When lanthanum at the zirconium position neighboring hydrogen at an interstitial site in monoclinic zirconia is calculated with r2SCAN meta-GGA, the ε(0/+1) − Ev is -0.03 eV and the ε(−2/0) − Ev is 3.32 eV.
When hydrogen at an interstitial site in Na3SmBr6 in No. 148 (under the most favorable growth conditions for the defect) is calculated with r²SCAN+rVV10 with HSE06 band edges, the energy of formation for net charge +1 with the electron chemical potential at the VBM is -0.66 eV, the energy of formation for net charge 0 with the electron chemical potential at the VBM is 2.88 eV and the energy of formation for net charge -1 with the electron chemical potential at the VBM is 5.78 eV.
We ran r2SCAN meta-GGA on the Y8Si11(013) surface in No. 44 (outermost layer Si, subsurface Y) and found that its work function φ is 3.95 eV.
When hafnium at the lanthanum position in La2Pd2O5 in No. 84 is calculated with HSE06 hybrid DFT (remark: further charges may be stable), the ε(0/+1) − Ev is 2.30 eV and the Ec − ε(0/+1) is 0.58 eV.
We ran HSE06 hybrid DFT on an antimony antisite on the zinc site in schafarzikite-type zinc antimonite (remark: further charges may be stable) and found that its ε(+1/+3) − Ev is 2.02 eV, its Ec − ε(+1/+3) is 1.61 eV, its ε(−1/+1) − Ev is 3.28 eV and its Ec − ε(−1/+1) is 0.35 eV.
We ran r2SCAN meta-GGA on the (20-1) surface of CrRh2Se4 in C2/m (ending in Se over Rh, Se and Cr) and found that its work function φ is 4.93 eV.
When a tin vacancy defect in Ca5Sn2As6 in No. 55 (under the most favorable growth conditions for the defect) is calculated with r²SCAN+rVV10 with HSE06 band edges, the energy of formation for net charge +2 with the electron chemical potential at the VBM is 0.76 eV, the energy of formation for net charge +1 with the electron chemical potential at the VBM is 1.24 eV, the energy of formation for net charge 0 with the electron chemical potential at the VBM is 1.45 eV, the energy of formation for net charge -1 with the electron chemical potential at the VBM is 2.42 eV, the energy of formation for net charge -2 with the electron chemical potential at the VBM is 2.65 eV and the energy of formation for net charge -3 with the electron chemical potential at the VBM is 3.48 eV.
When beryllium at the yttrium position in bixbyite yttrium oxide (Wyck. 8a, frac. coords. 0 0 0, most defect-favoring growth limit) is calculated with r²SCAN with HSE06 band edges, the defect formation energy at mid-gap is 2.36 eV.
When the spinel ZnSc2Se4(100) surface (outermost layer a half layer of Zn, subsurface Sc2Se4, from the bulk band edges) is calculated with HSE06 hybrid DFT, the CBM depth below vacuum is 5.14 eV.
When P on S's site in HfS2 in R-3m is calculated with HSE06 hybrid DFT, the ε(−1/0) − Ev is 0.68 eV and the Ec − ε(−1/0) is 1.10 eV.
When chlorine at the sulfur position in CaB4S7 in No. 31 (4b position, fractional coordinates 0.12, 0.33, 0.47, optimal growth conditions for forming the defect) is calculated with r²SCAN with HSE06 band edges, the energy of formation for net charge +1 with the electron chemical potential at the VBM is -0.07 eV, the energy of formation for net charge 0 with the electron chemical potential at the VBM is 2.62 eV and the energy of formation for net charge -1 with the electron chemical potential at the VBM is 5.61 eV.
When substitutional magnesium neighboring a carbon self-interstitial in cubic diamond (carbon) is calculated with HSE06 hybrid DFT (remark: Mg_C–C_i(+2) has rearranged away from the named sites), the pair binding energy (EF at the VBM, positive means attraction) is 7.85 eV.
When hydrogen at an interstitial site in Be2Ge2AsP3 in No. 5 is calculated with HSE06 hybrid DFT, the ε(−1/+1) − Ev is 1.14 eV and the Ec − ε(−1/+1) is 0.34 eV.
When a neutral calcium vacancy defect in Ca5Sb3 in No. 193 (4d position, fractional coordinates 1/3, 2/3, 0, calcium-rich environment) is calculated with r²SCAN+rVV10, the defect formation enthalpy ΔHf is 1.55 eV.
When a neutral selenium vacancy defect in stannite-type Cu2FeGeSe4 (selenium chemical potential at its upper limit) is calculated with r2SCAN meta-GGA, the defect formation energy without geometry optimisation is 3.33 eV and the change in total magnetization is 0.0 μ_B.
When the (11-20) surface of ZnAlAsS in R3m (ending in ZnAlAsS over ZnAlAsS, from the bulk band edges) is calculated with r2SCAN meta-GGA, the ionisation energy is 5.62 eV.